Computed values

* unsupported 3-cation-layer HfO₂ (010) slab cleaved from the monoclinic P21/c phase, nothing adsorbed on either face: r2SCAN+rVV10 (remark: not checked against measurements; it may have no barrier to the lower form; only metastable) specific surface energy (mean of both faces) 2.5 J/m^2, excess energy over the monoclinic bulk crystal (space group P21/c) 1386.8 meV per cation, E − E_min (E_min: lowest energy found for this film) 244 meV per cation, absolute vacuum-level difference between the two surfaces 0.00 eV
* NH₂/NH-terminated β-Si₃N₄(0001) (6.0 NH₂ nm⁻², 6.0 NH nm⁻²), band of the antisymmetric Mo-F stretch of F bonded to Mo (mixed with the torsion of NH2 bonded to Si; the lower in wavenumber of 2 such; one mode per cell) at the reacting site after the step N-MoF5* + NH3 → N-MoF4(NH2)* + HF (earlier: MoF6 binds at N-H and loses F as HF; one surface proton had also moved), cell area 1.5 nm²: r2SCAN+rVV10 (remark: not checked against measurements; the product may have lower forms; less sure, as it couples to atoms that were held) surface-normal component of the infrared intensity per cell 4.1 km/mol
* H₂* on Al-terminated Al₃Ti(110): optB88-vdW//rev-vdW-DF2 (remark: the same calculation in rev-vdW-DF2 missed its lab check on binding energies) harmonic-oscillator adsorption free energy at 10 Pa, 200 °C 0.60 eV, harmonic-oscillator adsorption free energy at 10 Pa, 300 °C 0.73 eV, harmonic-oscillator adsorption free energy at 10 Pa, 400 °C 0.85 eV
* ZrBe5 (P6/mmm), r2SCAN structure: HSE06 + Boltzmann transport with a constant relaxation time (remark: the same calculation in r2SCAN missed its lab check on Hall coefficients for a constant mean free path) normal Hall coefficient at 295 K (low field along a, negative for n-type conduction) 7.43 ×10⁻¹⁰ m³/C, R_H (ordinary, B → 0, B ∥ c, T = 295 K, negative if electron-like) 11.9 ×10⁻¹⁰ m³/C, directionally averaged low-field Hall coefficient R_0 at T = 295 K 8.93 ×10⁻¹⁰ m³/C
* hydrolytic Ti–N bond cleavage with H₃O⁺ in acidic aqueous solution (oxidised titanium nitride surface modelled as a Ti(OH)₃-NHTi(OH)₃ cluster), with 3 extra water molecules treated explicitly, 1 mol L⁻¹ etchant, via hydrolysis: ωB97M-V/SMD//B3LYP-D4 (remark: this method missed its lab check; the change with temperature is unreliable; the metal has fewer neighbors than in many solids, so may react far more easily than its film; the metal may hold too few waters; ωB97M-V's barriers on metals are below measured ones; forms with a further bridge, which can be much lower, were left out) ΔG‡ at 80 °C (maximum rise in G from the reactants or any prior minimum) 22.4 kJ mol⁻¹, log10 of the reaction rate per bond in 1/s from the Eyring equation at 80 °C with 1 M etchant 9.6, ΔG‡ at 160 °C (maximum rise in G from the reactants or any prior minimum) 19.7 kJ mol⁻¹, log10 of the reaction rate per bond in 1/s from the Eyring equation at 160 °C with 1 M etchant 10.6
* bare W(110), tetrakis(dimethylamido)zirconium adsorbed on a full inhibitor layer of (dimethylamino)trimethylsilane (bound by SiMe3(NMe2) → SiC5H14N* + ½ H2; 2.0 per nm²), 1.48 nm² cell, gas at 10 Pa: transition-state theory on optB88-vdW//r2SCAN+rVV10 (remark: not checked against measurements; with estimated vibrations) lg θ_eq for molecular adsorption at 250 °C, with no reactions considered -7.2
* isolated Li⁰–Cs⁰ atom pair, spin treatment: unrestricted, state: lowest found: scalar-relativistic r2SCAN ⟨S²⟩ at 0.8 Å 2.01, ⟨S²⟩ at 0.9 Å 2.01, ⟨S²⟩ at 1 Å 2.01, ⟨S²⟩ at 1.1 Å 2.00, ⟨S²⟩ at 1.2 Å 2.00, ⟨S²⟩ at 1.3 Å 2.00
* Si(OH)₂(CH₃)(OSiH₃) + HF → SiF(OH)₂(CH₃) + SiH₃(OH) (in water), purely implicit solvation in pure water, undissociated molecules at 1 M: LC-ωPBE-D3(BJ)/SMD//B3LYP-D4 (remark: checked against only a few measurements; the continuum hydrates HF too weakly) Gibbs free energy of reaction at 25 °C -32.0 kJ mol⁻¹
* copper (Fm-3m), As substituting for Cu at an extrinsic stacking fault (ESF) on (111): PBEsol on r2SCAN geometries (remark: not checked against measurements) segregation energy at the site closest to the fault plane (negative = bound) -0.138 eV
* amorphous 4:1:1 indium-gallium-zinc oxide, In atom (bonded to 5 O; 3.98 Å from the defect) (the higher in coupling of 2 such) at an O vacancy (charge 0; the missing O was bonded to 2 In and 1 Ga; nearest metals In at 1.6 Å, In at 1.8 Å, Ga at 2.8 Å, In at 3.2 Å and In at 3.9 Å): LAK on r2SCAN geometries (remark: such values missed their lab check, which had only other elements; a learned potential made the glass; includes a lasting rearrangement of the glass) ¹¹⁵In C_Q 234 MHz
* gas-phase ion-pair formation e⁻ + CMe → C⁻ + CH3⁺ + e⁻: PBE0-D3(BJ)//ωB97X-D3(BJ) (remark: not checked against measurements) thermochemical threshold E_th(0 K) 12.42 eV
* zinc blende aluminium arsenide, substitutional carbon on the aluminum site, 1×10²⁰ cm⁻³ of defects in the -1 charge state, neglecting phonon-carrier scattering: HSE06 (partly with r2SCAN force constants) + T-matrix and Boltzmann transport (remark: the same calculation in r2SCAN missed its lab check on dopants that give free carriers; the defect's scattering is probably a little low; from a small supercell, whose images affect the defect strongly; the force constants are rough) average inverse phonon lifetime due to defects at 0.5 THz 0.046 ns⁻¹, average inverse phonon lifetime due to defects at 1 THz 0.83 ns⁻¹, average inverse phonon lifetime due to defects at 1.5 THz 5.3 ns⁻¹, average inverse phonon lifetime due to defects at 2 THz 22 ns⁻¹, average inverse phonon lifetime due to defects at 3 THz 35 ns⁻¹, average inverse phonon lifetime due to defects at 4 THz 31 ns⁻¹
* monoclinic (P21/c) ZrO2 with Si on 6.25% of the cation sites, with the dopants filling adjacent cation planes in turn, normal to the polar phase's c axis, stress-free, Zr30Si2O64 cell: DFT (r2SCAN) (remark: not checked against measurements; the monoclinic phase is strongly distorted) relative energy with respect to the ferroelectric Pca2_1 phase -55.7 meV per formula unit
* reaction SiFI₂* → SiFI* + I* on Ru/Si-terminated CsCl-type RuSi(110): harmonic transition-state theory on RPBE//rev-vdW-DF2 log10 of the rate constant of the forward reaction in s⁻¹ at 200 °C 9.1, log10 of the rate constant of the forward reaction in s⁻¹ at 300 °C 9.7, log10 of the rate constant of the forward reaction in s⁻¹ at 400 °C 10.2, log10 k_b (s⁻¹ per site, unit coverages) at 300 °C 9.0
* (2×1) Si(001) with H termination everywhere else, band of the Ge-H stretch of GeH bonded to Ge and two Si (one mode per cell) at the reacting site after the step SiH4(g) → SiH3* + H* (at the two atoms of one dimer (bare Ge and bare Ge)), cell area 2.4 nm²: rev-vdW-DF2 (remark: the product may have lower forms) ⟨d⟩ of the stretching bonds 1.555 Å
* gaseous Zn(NSi2H6), name: (disilylamido)zinc: ωB97M-V//ωB97X-D3(BJ) (remark: not checked against measurements) adiabatic electron affinity EA_ad 2.12 eV
* coincidence interface of Rh(111) with Ta-terminated WC-type TaN(0001), 16:13 supercell match, relative rotation 13.9°, with the strain (1.5% and 1.5%) applied to TaN: DFT (r2SCAN) (remark: not checked against measurements; an idealized interface) work of cleavage in Rh, interfacial layer retained at the interface 3.48 J/m^2
* aqueous cleavage of the Si-O bond of SiF2-O in the ring SiF2O(SiH2O)2 (a cluster model of strained SiO2) by F⁻, 3 additional explicit water molecules, 1 M etchant, associative mechanism: LC-ωPBE-D3(BJ)/SMD//B3LYP-D4 (remark: this method missed its lab check; in ωB97M-V/SMD it lies below a neighboring minimum, so is no barrier from that side) Gibbs free energy change at 25 °C from the separated reactants to transition state 1 (Si-F bond-forming step) 14.7 kJ mol⁻¹
* CoSn-type PbRh, structure optimized with r2SCAN: r2SCAN + Boltzmann transport with a constant relaxation time (remark: this method missed its lab check on Hall coefficients for a constant mean free path; so anisotropic that a polycrystal's value can lie far from the mean) normal Hall coefficient at 295 K (low field along a, negative for n-type conduction) 2.79 ×10⁻¹⁰ m³/C, R_H (ordinary, B → 0, B ∥ c, T = 295 K, negative if electron-like) -12.2 ×10⁻¹⁰ m³/C, directionally averaged low-field Hall coefficient R_0 at T = 295 K -2.20 ×10⁻¹⁰ m³/C
* the gas-phase dissociative ionization e⁻ + ZnMe(iPr) → Zn(iPr) + CH3⁺ + 2 e⁻: CCSD(T)//ωB97X-D3(BJ) (remark: not checked against measurements) thermochemical threshold E_th(0 K) 12.89 eV
* rock salt titanium(III) nitride (Fm-3m), titanium-vacancy-assisted migration of titanium-site gold, path: the lowest for long-range travel: DFT (r2SCAN) (remark: not checked against measurements) lowest eigenvalue of the saddle-point elastic dipole tensor relative to the orientation-averaged ground state (positive for lattice expansion) -1.5 eV, intermediate principal value of the saddle-point elastic dipole tensor relative to the orientation-averaged ground state (positive = expansive) 8.1 eV, maximum eigenvalue of the elastic dipole difference P_saddle − ⟨P_gs⟩, with ⟨ ⟩ the average over orientations (positive = expansive) 22.2 eV
* SrPt2 (Fd-3m), r2SCAN structure: DFT-PBEsol mean Fermi velocity v_F 4.88 ×10⁵ m/s
* free-standing (01-11) film of 6 cation layers cut from hexagonal (P-3m1) La2O3, orientation referred to a 3.9 Å × 3.9 Å × 6.1 Å cell, 2×1 periodic cell, after adsorption of 1 NH₃ per 55 Å² on each face: r2SCAN on r2SCAN+rVV10 geometries (remark: not checked against measurements) specific surface energy (mean of both faces, relative to the crystal and free NH3 at 0 K) 0.5 J/m^2, energy relative to the bulk hexagonal (P-3m1) phase and free NH3 at 0 K 151.4 meV per cation, binding energy per adsorbed NH₃ relative to the pristine film (negative for favorable binding) -0.749 eV
* decomposition of adsorbed SiClF₃ to adsorbed SiF₃ and adsorbed Cl on the silicon-terminated (10-11) face of hexagonal MoSi₂: rev-vdW-DF2 silicon-chlorine distance in the activated complex (bond being broken) 2.26 Å, imaginary frequency of the transition state (magnitude, rigid slab) 88 cm^-1, q_Bader(ads) at the TS -0.32 e, zero-point energy correction to the forward activation energy -0.03 eV